r²SCAN+rVV10 predicts that the (0001) surface of CdAl2S4 (P-3m1) has a surface energy of 0.12 J/m².
DFT-r2SCAN predicts that the (111) surface of orthorhombic InBiY2S6 (Ibca) has a surface energy of 0.40 J/m².
r²SCAN+rVV10 gives the (111) surface of cubic GaInCs2F6 (Fm-3m) a surface energy of 0.25 J/m².
DFT-r2SCAN gives the (100) surface of wurtzite-derived BeCN2 a surface energy of 1.49 J/m².